Calculated properties

According to DFT (r2SCAN), F segregant at the coincidence interface between Ir(111) and β-Si3N4(0001) (substituting for Ir 0.2 Å from the interface plane, one solute atom per 1.60 nm², matched at 25:3 surface cells, rotated by 30°, Si3N4 strained by 3.2% and 3.2%) (remark: not checked against measurements; an idealized interface, with no sites tried inside the Si3N4; the solute relaxes over 1 Å off that site) has a segregation energy from a substitutional site in bulk Ir (negative if bound) of -3.92 eV.
At the DFT (r2SCAN) level, sulfur solute at the Σ7 CSL symmetric tilt boundary (321)[-111] in fcc iridium (solute coverage of one atom per 0.83 nm²) (remark: this method missed its lab check) shows a segregation energy from a substitutional site in bulk Ir (negative if bound) (most stable site) of -2.04 eV.